{"compound": "m-hafnium oxide", "system": "pair made of a La dopant on a Hf site and a H interstitial (La_{Hf}–Hᵢ), charge 0, atom: O with 1 H at 0.98 Å, 2 Hf at 2.18 to 2.20 Å, 1 La at 2.50 Å and 1 O at 2.57 Å, 1.0 Å from the defect", "method": "r²SCAN", "ground-state q_Bader(O) [e]": -1.34, "defect-induced change in the Bader charge on oxygen [e]": -0.05}